Compound; Symmetry; System; Theory; Remark; Hole effective mass (harmonic mean over directions) [m_0]
Sn2CaBr6; C2/m, no. 12; two-dimensional structure, N = 2 layers; DFT (LDA); doubtful; 1.901